- orthorhombic NbPt₂ (Immm, No. 71), [010] axis strained uniaxially by +1%: GGA-PBEsol frequency of the lowest Γ-point optical mode (negative values denote imaginary frequencies) 104.9 cm⁻¹